DFT results

- Zr2HgC [P63/mmc]: DFT-PBEsol ρ 9.39 g cm⁻³, total density of states (TDOS) at E$_{F}$ 0.63 per eV per atom
- MgPdH [P2$_{1}$3]: phonons alone in PBEsol, at 300 K electron mean free path at room temperature 22.3 nm
- CaAuN [F$\bar{4}$3m]: DFT-r2SCAN total magnetic moment per atom 0.00 μ_B/atom
- Pt$_{2}$As$_{3}$P [R$\bar{3}$]: DFT-HSE06 calculated smallest direct gap 1.58 eV
- Sr$_{2}$MnZnSb$_{2}$F$_{2}$ [P$\bar{4}$m2]: DFT-r2SCAN effective mass of electrons 0.51 m_e
- BaSn2V2O8 [R-3m]: DFT-r2SCAN effective hole mass m$_{h}$* along the direction of largest mass 11.43 m_e, separation ΔE between the top valence band and the next lower band at the hole band edge 1.27 eV, smallest vertical gap to the next band up among states near the conduction band edge 0.01 eV, minimum energy spacing between the highest and second-highest valence bands near the band edge 1.22 eV
- HfNCl [R$\bar{3}$m]: r²SCAN+rVV10 ρ 7.46 g cm⁻³, energy above the lowest-energy combination of other phases -159 meV atom⁻¹, cohesive energy per atom 6.46 eV atom⁻¹
- TlGe$_{3}$TeBr$_{5}$ [P3m1]: DFT-HSE06 calculated smallest direct gap 0.65 eV
- LaIrIn5 [P4/mmm]: DFT-r2SCAN ρ 8.87 g cm⁻³, energy above the lowest-energy combination of other phases -28 meV atom⁻¹, cohesive energy per atom 3.83 eV atom⁻¹, total density of states (TDOS) at E$_{F}$ 0.33 per eV per atom
- Mo2SBr2 [Cmcm]: r²SCAN+rVV10 ΔE$_{f}$ -0.82 eV atom⁻¹
- InSb$_{2}$S$_{4}$Cl [C2/m]: r²SCAN+rVV10 ΔE$_{f}$ -0.62 eV atom⁻¹
- BaAlSi$_{3}$ [I4mm]: DFT-r2SCAN ρ 3.85 g cm⁻³, energy above the lowest-energy combination of other phases 150 meV atom⁻¹, cohesive energy per atom 4.10 eV atom⁻¹, total density of states (TDOS) at E$_{F}$ 0.29 per eV per atom